DFT results

GeSiO4 (I41md), (110) surface, 6.5 Å film / RPBE / E_vac − E_VBM: 8.23 eV
AlGa2P3 (Cmc21, orthorhombic), (100) surface plane, 17.5 Å thin film / PBE0@PBE / CBM depth below vacuum: 3.25 eV
LaAlTa2O8 (Cm, monoclinic) / MACE-MPA-0 (machine-learned potential) / bulk modulus K: 123 GPa
FeSn2 (I4/mcm, tetragonal), (101) surface plane, 6.1 Å thin film / r²SCAN (remark: not the ground state; doubtful: it includes the strain energy of another functional's geometry) / specific surface energy: 0.69 J/m²
LiF (Fm-3m), (001) surface, 9.8 Å film / HSE06+D3(BJ) / E_vac − E_VBM: 9.32 eV; vs measured: LiF (Fm-3m): ionisation energy 12 eV (photoemission threshold, Eg + Ea)
4H-Ge, neutral monovacancy (site 1 of 2), supercell of 32 atoms / PBE (remark: doubtful) / total magnetic moment per cell: 0.333 μB / maximum atom-resolved spin moment: 0.032 μB
Ba2AlSb (Amm2, orthorhombic), (010) surface plane, 5.2 Å thin film / PBE+D3(BJ) (remark: doubtful: it includes the strain energy of another functional's geometry) / specific surface energy: 0.71 J/m²
LuOF (R-3m, rhombohedral), (0001) surface plane, 6.2 Å thin film / HSE06@PBE / E_vac − E_VBM: 7.85 eV
Pb2SSe (C2/m) / PET-OMAD-S (machine-learned potential) / formation energy from the elements: -0.54 eV/atom
ordered MnP0.5As0.5 (Pmc21, orthorhombic), (010) surface plane, 11.8 Å thin film / AM05 / WF: 3.37 eV
Mg2AgZn (Fm-3m, cubic), (110) surface plane, 11.7 Å thin film / PBE (remark: doubtful) / density of electronic states g(E) within roughly 0.2 eV on either side of the Fermi level: 0.323 states/eV per atom
BiSbS2Br2 (Pmn21, orthorhombic) / PBE+D3(BJ) / electron band mass: 0.40 m_0